Compound & System & Theory & Remark & Areal density of Hf(film)–Ru(electrode) contacts [per nm²] & Minimum distance between Hf in the film and Ru in the electrode [Å] & Interatomic distance averaged over Hf(film)···Ru(electrode) contacts [Å] \\
\hline
short-circuited metal-insulator-metal stack of Ru(0001), tetragonal P42/nmc Hf$_{0.5}$Zr$_{0.5}$O$_{2}$(100) and Ru(0001) & 8 cation planes thick, ordered alloy, clamped to the polar phase's lattice, pseudocubic indices, fourfold axis in the plane along the polar phase's long axis, hcp Ru strained to fit the film, abrupt single-domain model, at the narrower of its two interfaces & r2SCAN+rVV10 & not checked against measurements; the electrode is strained by up to 5.9%; the film reconstructed here & 13.9 & 2.94 & 3.37 \\